crystal & space group & measured & theory & result \\
\hline
SrRhSbO6 & P312 & - & r2SCAN shifted to the HSE06 gap & long-wavelength refractive index 2.67; electronic dielectric constant 7.12; Δn (long-wavelength limit) 0.769; birefringence at 589 nm 2.035; direct absorption edge (α = 1 μm⁻¹) 1.47 eV; theoretical E_onset − E_g 0.08 eV \\
cubic Ra₂YOsO₆ & Fm3̄m & - & r2SCAN shifted to the HSE06 gap & long-wavelength refractive index 2.22; electronic dielectric constant 4.94; index of refraction at 589 nm 2.38; direct absorption edge (α = 1 μm⁻¹) 2.73 eV; theoretical E_onset − E_g 0.77 eV; direct absorption edge (α = 10 μm⁻¹) 2.83 eV \\
rhombohedral Ni₂(OH)₃Cl & R3̄m & - & r2SCAN+U shifted to the HSE06 gap & long-wavelength refractive index 1.75; electronic dielectric constant 3.06; index of refraction at 589 nm 1.77; Δn (long-wavelength limit) 0.019; birefringence at 589 nm 0.022; Abbe number 45 \\
cubic La₁₇Al₄Si₉N₃₃ & F4̄3m & - & r2SCAN shifted to the HSE06 gap & long-wavelength refractive index 2.44; electronic dielectric constant 5.98; index of refraction at 589 nm 2.58; direct absorption edge (α = 1 μm⁻¹) 2.91 eV; theoretical E_onset − E_g 0.23 eV; direct absorption edge (α = 10 μm⁻¹) 3.55 eV \\
triclinic Nd₂Mo₄O₁₅ & P1̄ & - & r2SCAN shifted to the HSE06 gap & long-wavelength refractive index 2.02; electronic dielectric constant 4.07; index of refraction at 589 nm 2.08; Δn (long-wavelength limit) 0.053; birefringence at 589 nm 0.059; Abbe number 24 \\
rhombohedral Ag₂Cd(CO₃)₂ & R3̄ & - & r2SCAN shifted to the HSE06 gap & long-wavelength refractive index 1.82; electronic dielectric constant 3.32; index of refraction at 589 nm 1.85; Δn (long-wavelength limit) 0.188; birefringence at 589 nm 0.203; Abbe number 39 \\
monoclinic C₆H₄N₂O₂S & P2₁/c & - & r2SCAN+rVV10 shifted to the HSE06 gap & long-wavelength refractive index 1.87; electronic dielectric constant 3.50; index of refraction at 589 nm 1.96; Δn (long-wavelength limit) 0.618; birefringence at 589 nm 0.764; Abbe number 12 \\
Na3AlP2 & Ibam & - & r2SCAN shifted to the HSE06 gap & long-wavelength refractive index 2.48; electronic dielectric constant 6.15; index of refraction at 589 nm 2.79; Δn (long-wavelength limit) 0.109; birefringence at 589 nm 0.133; direct absorption edge (α = 1 μm⁻¹) 2.44 eV \\
rhombohedral Bi₂MgS₄ & R3̄m & - & r2SCAN+rVV10 shifted to the HSE06 gap & long-wavelength refractive index 3.09; electronic dielectric constant 9.58; index of refraction at 589 nm 3.53; Δn (long-wavelength limit) 0.090; birefringence at 589 nm 0.157; direct absorption edge (α = 1 μm⁻¹) 2.31 eV \\
triclinic Ba₂Al₃O₆F & P1̄ & - & r2SCAN shifted to the HSE06 gap & long-wavelength refractive index 1.65; electronic dielectric constant 2.71; index of refraction at 589 nm 1.66; Δn (long-wavelength limit) 0.007; birefringence at 589 nm 0.008; Abbe number 61 \\
orthorhombic In₂WO₆ & Pnnm & - & r2SCAN shifted to the HSE06 gap & long-wavelength refractive index 2.11; electronic dielectric constant 4.46; index of refraction at 589 nm 2.19; Δn (long-wavelength limit) 0.193; birefringence at 589 nm 0.220; Abbe number 20 \\
Li3MnNbO6 & C2 & - & r2SCAN+U shifted to the HSE06 gap & long-wavelength refractive index 2.12; electronic dielectric constant 4.51; index of refraction at 589 nm 2.20; Δn (long-wavelength limit) 0.104; birefringence at 589 nm 0.123; Abbe number 20 \\
orthorhombic Ba₂AlCrTe₅ & Cmc2₁ & - & r2SCAN+rVV10 shifted to the HSE06 gap & long-wavelength refractive index 2.91; electronic dielectric constant 8.44; index of refraction at 589 nm 2.90; Δn (long-wavelength limit) 0.198; birefringence at 589 nm 0.188; direct absorption edge (α = 1 μm⁻¹) 1.16 eV \\
CsRbMoSe4 & P21/m & - & r2SCAN+rVV10 shifted to the HSE06 gap & long-wavelength refractive index 2.46; electronic dielectric constant 6.05; index of refraction at 589 nm 3.30; Δn (long-wavelength limit) 0.090; birefringence at 589 nm 0.494; direct absorption edge (α = 1 μm⁻¹) 1.97 eV \\
PbFCl-type ZrOS & - & - & r2SCAN shifted to the HSE06 gap & long-wavelength refractive index 2.94; electronic dielectric constant 8.64; index of refraction at 589 nm 3.20; Δn (long-wavelength limit) 0.046; birefringence at 589 nm 0.106; direct absorption edge (α = 1 μm⁻¹) 2.44 eV \\
trigonal KBiGeTe₃ & P3m1 & - & r2SCAN shifted to the HSE06 gap + SOC & long-wavelength refractive index 4.38; electronic dielectric constant 19.2; index of refraction at 589 nm 5.42; Δn (long-wavelength limit) 0.737; birefringence at 589 nm 0.175; direct absorption edge (α = 1 μm⁻¹) 0.92 eV \\
monoclinic Cs₃Hf₂P₅S₁₈ & Cc & - & r2SCAN+rVV10 shifted to the HSE06 gap & long-wavelength refractive index 2.17; electronic dielectric constant 4.71; index of refraction at 589 nm 2.27; Δn (long-wavelength limit) 0.110; birefringence at 589 nm 0.139; Abbe number 14 \\
Tl3AgNp2S6 & C2/m & - & r2SCAN+rVV10 shifted to the HSE06 gap & long-wavelength refractive index 2.77; electronic dielectric constant 7.69; index of refraction at 589 nm 3.17; Δn (long-wavelength limit) 0.019; birefringence at 589 nm 0.102; direct absorption edge (α = 1 μm⁻¹) 1.96 eV \\
monoclinic SrCaSn(PO₄)₂ & P2₁/m & - & r2SCAN shifted to the HSE06 gap & long-wavelength refractive index 1.74; electronic dielectric constant 3.02; index of refraction at 589 nm 1.76; Δn (long-wavelength limit) 0.015; birefringence at 589 nm 0.018; Abbe number 40 \\
rhombohedral In₅Cl₉ & R3̄c & - & r2SCAN+rVV10 shifted to the HSE06 gap & long-wavelength refractive index 2.04; electronic dielectric constant 4.15; index of refraction at 589 nm 2.11; Δn (long-wavelength limit) 0.013; birefringence at 589 nm 0.011; Abbe number 19 \\
rhombohedral NiMn₁₅O₃₂ & R3̄m & - & r2SCAN+U shifted to the HSE06 gap & long-wavelength refractive index 2.45; electronic dielectric constant 6.02; index of refraction at 589 nm 2.61; Δn (long-wavelength limit) 0.020; birefringence at 589 nm 0.035; Abbe number 12 \\
trigonal CsInVCl₆ & P312 & - & r2SCAN+U+rVV10 shifted to the HSE06 gap & long-wavelength refractive index 1.71; electronic dielectric constant 2.91; index of refraction at 589 nm 1.75; Δn (long-wavelength limit) 0.035; birefringence at 589 nm 0.057; Abbe number 20 \\
monoclinic Cs₂MoBr₄Cl₂ & C2/m & - & r2SCAN+U+rVV10 shifted to the HSE06 gap & long-wavelength refractive index 2.04; electronic dielectric constant 4.17; index of refraction at 589 nm 2.02; Δn (long-wavelength limit) 0.053; birefringence at 589 nm 0.653; direct absorption edge (α = 1 μm⁻¹) 1.40 eV \\
triclinic KCrO₃F & P1 & KCrO3F (tetragonal, I41/a): refractive index = 1.644 (single crystal, along c) & r2SCAN shifted to the HSE06 gap & long-wavelength refractive index 1.81; electronic dielectric constant 3.29; index of refraction at 589 nm 1.87; Δn (long-wavelength limit) 0.198; birefringence at 589 nm 0.223; Abbe number 20 \\